First-principles data

According to PBE, CsCl-type MgAg (uniaxially strained by +3% along [110], zero transverse strain) has a mean NN distance of 2.887 Å, a d_min(Mg–first shell) of 2.887 Å and a largest Mg–ligand distance in the first coordination shell of 2.945 Å. According to PBEsol, FePtNi2 (space group Pmma) (+3% biaxial strain in the (100) plane, other dimensions held) has a mean NN distance of 2.525 Å, a d_min(Pt–first shell) of 2.618 Å and a largest Pt–ligand distance in the first coordination shell of 2.669 Å. At the PBEsol level, an atomically thin sheet of NbWSe4 shows a mean NN distance of 2.536 Å, a vertical distance between the top and bottom atoms of 3.404 Å, a unit-cell edge length a of 3.353 Å, a lattice parameter b of 5.803 Å and an average nearest-neighbor distance at the 3-coordinate Se site of 2.555 Å. According to PBEsol, Fe5Co3 (space group C2/m) (+2.4% biaxial strain in the (001) plane, other dimensions held) has a mean NN distance of 2.429 Å, a d_min(Fe–first shell) of 2.426 Å and a largest Fe–ligand distance in the first coordination shell of 2.486 Å. At the PBEsol level, ScInN2 (space group R-3m) (+1.6% biaxial strain in the (0001) plane, other dimensions held) shows a mean NN distance of 2.285 Å, a d_min(In–first shell) of 2.344 Å and a largest In–ligand distance in the first coordination shell of 2.344 Å. According to PBEsol, an atomically thin sheet of InSbTe3 (in-plane strain: +1.6%, biaxial) has a mean NN distance of 2.966 Å, a vertical distance between the top and bottom atoms of 6.934 Å, a d_min(Te–first shell) of 2.870 Å and a largest Te–ligand distance in the first coordination shell of 3.138 Å. At the LDA level, NiGaAs (space group F-43m) (in the unit cell of NiSiAs) shows a mean NN distance of 2.422 Å and an average nearest-neighbor distance at the 4-coordinate Ga site of 2.422 Å. At the PBEsol level, an atomically thin sheet of Sb2Te3 (in-plane strain: -3%, biaxial) shows a mean NN distance of 2.986 Å, a vertical distance between the top and bottom atoms of 7.568 Å, a d_min(Sb–first shell) of 2.953 Å and a largest Sb–ligand distance in the first coordination shell of 3.119 Å. According to PBE, HfZrTiGeO8 (space group I-4) (+3% biaxial (001) strain at constant perpendicular cell length) has a mean NN distance of 1.915 Å, a d_min(Hf–first shell) of 2.172 Å and a largest Hf–ligand distance in the first coordination shell of 2.327 Å. According to PBE, RuCoSnAl (space group P4mm) (+2% biaxial strain in the (001) plane, other dimensions held) has a mean NN distance of 2.663 Å, a d_min(Ru–first shell) of 2.650 Å and a largest Ru–ligand distance in the first coordination shell of 3.162 Å. At the PBEsol level, ordered In0.5Al0.5Bi (space group R-3m) (in the unit cell of InAlSb2) shows a mean NN distance of 2.892 Å and an average nearest-neighbor distance at the 6-coordinate Bi site of 2.939 Å. According to r²SCAN, ordered Mg0.5Zn0.5O (space group P-3m1) (uniaxially strained by +2.4% along [11-20], zero transverse strain) has a mean NN distance of 2.115 Å, a d_min(Mg–first shell) of 2.102 Å and a largest Mg–ligand distance in the first coordination shell of 2.140 Å. At the PBEsol level, BaAg2S2 (space group P-3m1) (+3% biaxial (10-10) strain at constant perpendicular cell length) shows a mean NN distance of 2.749 Å, a d_min(S–first shell) of 2.647 Å and a largest S–ligand distance in the first coordination shell of 2.678 Å. At the PBE+D3(BJ) level, rocksalt ZnO (remark: doubtful) shows a mean NN distance of 2.145 Å and an average nearest-neighbor distance at the 2-coordinate Zn site of 2.145 Å. According to PBE, Ca3TiCP2 (space group P-6m2) (in the unit cell of Ca3TiCAs2) has a mean NN distance of 2.636 Å and an average nearest-neighbor distance at the 6-coordinate P site of 2.855 Å. At the PBE+D3(BJ) level, TaSe2 (space group P63/mmc) (in the unit cell of TaS2) shows a mean NN distance of 2.553 Å and an average nearest-neighbor distance at the 3-coordinate Se site of 2.553 Å. At the PBE+D3(BJ) level, ordered WS0.75Se1.25 (space group Cm) (+1.5% biaxial (100) strain at constant perpendicular cell length) shows a mean NN distance of 2.472 Å, a d_min(Se–first shell) of 2.538 Å and a largest Se–ligand distance in the first coordination shell of 2.546 Å. At the PBE+D3(BJ) level, ordered NbS0.5SeTe0.5 (space group P3m1) (+1% biaxial (0001) strain at constant perpendicular cell length) shows a mean NN distance of 2.587 Å, a d_min(Nb–first shell) of 2.451 Å and a largest Nb–ligand distance in the first coordination shell of 2.608 Å. At the PBEsol level, HfGeTi2O8 (space group P2) (in the unit cell of HfZrTi2O8) shows a mean NN distance of 1.968 Å and an average nearest-neighbor distance at the 6-coordinate Ge site of 1.962 Å. According to PBEsol, an atomically thin sheet of ordered SnGePI0.5Br0.5 (in-plane strain: +1.5%, biaxial) has a mean NN distance of 2.601 Å, a vertical distance between the top and bottom atoms of 9.002 Å, a d_min(P–first shell) of 2.389 Å and a largest P–ligand distance in the first coordination shell of 2.692 Å. At the PBE level, ordered Ge0.25Si0.75O2 (space group C2/m) (+2.25% biaxial (010) strain at constant perpendicular cell length) shows a mean NN distance of 1.792 Å, a d_min(Ge–first shell) of 1.879 Å and a largest Ge–ligand distance in the first coordination shell of 1.984 Å. According to PBEsol, Ti2NbVO8 (space group Immm) (-2.4% biaxial strain in the (010) plane, other dimensions held) has a mean NN distance of 1.924 Å, a d_min(Ti–first shell) of 1.920 Å and a largest Ti–ligand distance in the first coordination shell of 1.951 Å. At the r2SCAN+D3(BJ) level, WSSe (space group P-6m2) (on the lattice of ReSSe) shows a mean NN distance of 2.476 Å and an average nearest-neighbor distance at the 6-coordinate W site of 2.476 Å. At the PBEsol level, an atomically thin sheet of ordered Zr0.5Ti0.5Te2 (in-plane strain: +2.4%, biaxial) shows a mean NN distance of 2.796 Å, a vertical distance between the top and bottom atoms of 3.509 Å, a d_min(Zr–first shell) of 2.873 Å and a largest Zr–ligand distance in the first coordination shell of 2.874 Å. According to LDA, paraelectric LiNbO3 (space group R-3c) (+3% biaxial (0001) strain at constant perpendicular cell length) has a mean NN distance of 2.001 Å, a d_min(O–first shell) of 1.988 Å and a largest O–ligand distance in the first coordination shell of 2.052 Å. At the PBEsol level, ordered Mg0.25Zn0.75S0.75Se0.25 (space group R3m) (uniaxially strained by +1.5% along [1-100], zero transverse strain) shows a mean NN distance of 2.361 Å, a d_min(Se–first shell) of 2.421 Å and a largest Se–ligand distance in the first coordination shell of 2.446 Å. At the r²SCAN level, TiVSi4 (space group F222) (+2% biaxial strain in the (100) plane, other dimensions held) shows a mean NN distance of 2.522 Å, a d_min(Si–first shell) of 2.506 Å and a largest Si–ligand distance in the first coordination shell of 2.814 Å. According to PBEsol, NaMo6Se8 (space group R-3) (+3% biaxial (10-10) strain at constant perpendicular cell length) has a mean NN distance of 2.563 Å, a d_min(Se–first shell) of 2.500 Å and a largest Se–ligand distance in the first coordination shell of 2.917 Å. At the r²SCAN level, Sr4Fe4O11 (space group Cmmm) (uniaxially strained by -3% along [001], zero transverse strain) shows a mean NN distance of 2.026 Å, a d_min(Sr–first shell) of 2.515 Å and a largest Sr–ligand distance in the first coordination shell of 2.970 Å. At the PBEsol level, ordered Cs0.5K0.5GeCl3 (space group P4/mmm) (in the unit cell of CsRbGe2Cl6) shows a mean NN distance of 2.803 Å and an average nearest-neighbor distance at the 12-coordinate K site of 3.637 Å. At the PBE+D3(BJ) level, ordered SnS1.25Se0.75 (space group P3m1) (-4.5% biaxial (0001) strain at constant perpendicular cell length) shows a mean NN distance of 2.584 Å, a d_min(Sn–first shell) of 2.547 Å and a largest Sn–ligand distance in the first coordination shell of 2.655 Å. At the PBE level, an atomically thin sheet of CuCoSeTe shows a mean NN distance of 2.440 Å, a vertical distance between the top and bottom atoms of 3.225 Å, a unit-cell edge length a of 3.785 Å, a lattice parameter b of 3.813 Å and an average nearest-neighbor distance at the 8-coordinate Cu site of 2.590 Å.